Calculated properties

Ti5ON4 (Immm) was studied in PBEsol+DMFT at 600 K with a fixed double counting, where its magnetic ions' share of the states at the poorer edge of the gap by DMFT, taken as 0 if there is no gap or a wide band sets it equals 0.00 %.
barium orthoborate (R$\bar{3}$c, no. 167) was studied in derived from r2SCAN and from diffusion Monte Carlo on cohesion (with LDA's fixed nodes), where its cohesive energy per volume by diffusion Monte Carlo equals 0.382 eV/Å³.
Within r2SCAN, the (123) surface of Cu$_3$Ga$_8$Mg$_3$ (Immm, no. 71) is found to have a work function of 4.23 eV.
Within r2SCAN, Al$_6$Fe$_5$ (Immm, no. 71) is found to have a largest atomic moment of 2.47 μB, a magnetisation of 0.00 T, a size of the spin polarisation at Fermi level of 0.00 % and a lead of parallel spins over the best other order of -17.2 meV per magnetic atom.